Calculated properties

Calculations on a neutral O vacancy in MnSn3O8 (P21/c) with r2SCAN+rVV10 yield a change of the net moment by a vacancy of 0.00 μB.
With r²SCAN, we obtain for a neutral O vacancy in Th2MoO4(AsO4)2 (C2/c) a change of the net moment by a vacancy of 0.00 μB.
With r2SCAN+rVV10, we obtain for a neutral Ca vacancy in Ba2CaAs2 (P21/c) a change of the net moment by a vacancy of 0.00 μB.
Calculations on a neutral missing Rh atom in CsCl-type RhFe with r²SCAN yield a change of the net moment by a vacancy of -1.28 μB.
With r²SCAN, we obtain for a neutral missing Se atom in GaPt2GeSe8 (P2/m) a change of the net moment by a vacancy of 0.00 μB.
Calculations on a neutral missing N atom in U2MnN3 (Immm) with r²SCAN yield a change of the net moment by a vacancy of -0.77 μB.
Calculations on a neutral missing Ni atom in RuNiMo2 (Pmmn) with r²SCAN yield a change of the net moment by a vacancy of 0.00 μB.
Calculations on a neutral missing Zn atom in ZnS (R3m) with r²SCAN yield a change of the net moment by a vacancy of 1.46 μB.
With r²SCAN, we obtain for a neutral missing O atom in V6Al4MgLiO16 (C222_1) a change of the net moment by a vacancy of 0.00 μB.
With r²SCAN, we obtain for a neutral missing N atom in AlB12C6N10 (Amm2) a change of the net moment by a vacancy of 0.99 μB.
With r²SCAN, we obtain for a neutral missing O atom in Fe2NiCuSr8Ge4O24 (P4mm) a change of the net moment by a vacancy of 1.27 μB.
With r²SCAN, we obtain for a neutral Co vacancy in CoPt2Zn (P4/mmm) a change of the net moment by a vacancy of -2.43 μB.